DFT results

* Sb migration along the Σ5 (310)[001] symmetric tilt grain boundary in fcc Rh: DFT-r2SCAN (remark: this method missed its lab check) energy of the substitutional Sb above the most stable state of Sb there 0.00 eV, energy of the pair of substitutional Sb and a vacancy on Rh sites above the most stable state of Sb there 0.78 eV, energy of the Sb interstitial or interstitialcy above the most stable state of Sb there 1.09 eV